DFT results

r²SCAN run on Ca₅Ga₆O₁₄ (Cmc2₁) finished: shear modulus G = 41 GPa, E = 109 GPa
r²SCAN run on MnFeSi2 (P21) finished: volume = 11.4 Å³/atom
r²SCAN run on NaScSe₂(101̄4) slab (R3̄m) finished: IP = 5.25 eV
r²SCAN run on TlSr₂IrO₆ (P1̄) finished: volume = 13.8 Å³/atom
r²SCAN run on Sc₃Ir₂ (P3̄m1) finished: Ir d partial DOS at E_F = 0.1081 per eV per Ir atom
r²SCAN run on Ca₂BiMnO₆(130) slab (Cmc2₁) finished: specific surface energy = 0.61 J/m^2
r²SCAN run on chalcopyrite BeSiAs2 (I-42d), (101) surface finished: specific surface energy = 1.07 J/m^2
r²SCAN run on MgRh₆Ge₃P (P6̄m2), metal: Mg finished: reductive stability limit versus magnesium metal = 0.38 V, Mg capacity of the first reduction step = 33 mAh/g, oxidation potential vs. Mg metal = 0.56 V, first-step Mg extraction capacity = 60 mAh/g
r²SCAN run on SmHO (P4/nmm) finished: formation energy per atom = -2.41 eV per atom
HSE run on AgZn2AlTe4 (I-42m) finished: calculated min. direct gap = 2.01 eV
r²SCAN run on fluorite CdF2 (Fm-3m) finished: incompressibility = 113 GPa; vs measured: bulk modulus 100.56 GPa (fluorite, 295 K, isothermal, ultrasonic pulse)
r²SCAN+rVV10 run on LiScSe₂ (Fd3̄m) finished: net magnetic moment μ = 0.00 μ_B/atom
HSE run on Mg₃SeS₂ (P3̄m1) finished: calculated energy band gap = 2.93 eV
HSE run on CeHfF₇ (P2₁) finished: calculated min. direct gap = 4.79 eV
r²SCAN run on Mo6Fe7 (R-3m) finished: net magnetic moment μ = 0.00 μ_B/atom
the RPA on formation and cohesion (on r²SCAN's orbitals) run on LaMg₂Pd (Cmcm) finished: formation energy in the random phase approximation = -0.52 eV per atom
r²SCAN run on Pb₂ScSbO₆ (lead scandium antimonate) (Imm2) finished: net magnetic moment μ = 0.00 μ_B/atom
r²SCAN run on BaSr2Ti2O7 (I4/mmm) finished: formation energy per atom = -3.37 eV per atom
r²SCAN run on LiGe3SbTe5 (Cm) finished: formation energy per atom = -0.21 eV per atom
r²SCAN+rVV10 run on HgCdSeS (R3m), (11-20) surface finished: IP = 5.76 eV
r²SCAN run on MnFeB₂ (Amm2) finished: formation energy per atom = -0.39 eV per atom
r²SCAN run on Ta₂AuAl₃(112̄2) slab (P6₃/mmc) finished: specific surface energy = 2.16 J/m^2
r²SCAN run on TiO(SO4) (C2/c) finished: ρ_calc = 3.17 g/cm3, ΔE vs. competing phases = -37 meV atom⁻¹, cohesive energy (E_coh) = 5.31 eV per atom; vs measured: TiO(SO4) (phase not stated): density 2.96 g/cm³
r²SCAN+rVV10 run on LiBi₂Cl₇(111) slab (P1̄) finished: specific surface energy = 0.18 J/m^2
the RPA on the volume (on r²SCAN's orbitals) run on RbK(OH)2 (P21) finished: equilibrium volume V_0 within the random phase approximation (RPA) = 14.72 Å³/atom
HSE run on La2PbTe (P4/mmm) finished: calculated energy band gap = 0.00 eV
PBEsol+DMFT at 600 K with a fixed double counting run on Fe₂Pt (Fd3̄m) finished: smaller of the magnetic-ion shares of the valence and conduction band edge states in DMFT, taken as 0 when no gap exists or a wide band sets it = 0.00 %, average long-lived magnetic moment of the Fe atoms from DMFT = 2.14 Bohr magnetons
r²SCAN run on Ni₆AlSn (Fm3̄m) finished: max. atomic moment = 0.25 Bohr magnetons, magnetisation μ_0M = 0.15 T, magnitude of the spin polarization at the Fermi level = 54 %, lowest energy among non-FM spin configurations, referenced to FM = 11 meV per magnetic atom
r²SCAN run on Sc₃MgCu₄ (R3̄m) finished: ρ_calc = 5.20 g/cm3, ΔE vs. competing phases = 6 meV atom⁻¹, cohesive energy (E_coh) = 3.90 eV per atom, N(E_F) = 0.53 per eV per atom
r²SCAN run on C14 MgCo₂ finished: max. atomic moment = 1.87 Bohr magnetons, magnetisation μ_0M = 0.94 T, magnitude of the spin polarization at the Fermi level = 61 %, lowest energy among non-FM spin configurations, referenced to FM = 67 meV per magnetic atom
the RPA on the volume (on r²SCAN's orbitals) run on Mg₂O(OH)₂ (P3̄m1) finished: equilibrium volume V_0 within the random phase approximation (RPA) = 8.53 Å³/atom
the RPA on formation and cohesion (on r²SCAN's orbitals) run on MgAl10O16 (R3m) finished: formation energy in the random phase approximation = -3.36 eV per atom, RPA cohesive energy = 6.06 eV per atom